Within DFT-LDA, cubic CoNbPb [No. 216] is found to have a theoretical minimum direct band gap of 1.243 eV.
orthorhombic Ag2PSbSr2 [No. 38] was studied in MS-B86bl, where its density of states N(E) averaged over approximately EF ± 0.4 eV equals 0.088 states/eV per atom.